Computed values

## B2 ScRu
DFT (r2SCAN) results
clean-limit London penetration depth (r2SCAN, with any spin-orbit correction): 30 nm
r2SCAN superconducting coherence length in the clean limit, including any spin-orbit correction: 4838 nm
λ⟨ω²⟩ (r2SCAN, with any SOC correction): 151 meV²
electron-phonon-coupling-weighted log-average phonon energy: 18.1 meV

## MnCo3 [Cmcm, no. 63]
DFT (r2SCAN) results
shear modulus of elasticity: 105 GPa
elastic modulus (E): 265 GPa

## NaSc2AsS2 [R3m, no. 160], (11-20) surface plane
DFT (r2SCAN) results
surface energy per unit area: 1.0 J/m2

## Ti3TaS6 [R-3]
r2SCAN with the coupling to phonons results
electronic heat capacity coefficient γel (r2SCAN functional): 24.98 mJ/(mol K²)